According to GGA-PBEsol, a substitutional aluminum impurity at the platinum site (8-fold site) in trigonal Pt2AuZn7 in #156 (1 out of 6) has a substitution energy E_sub of 1.4 eV.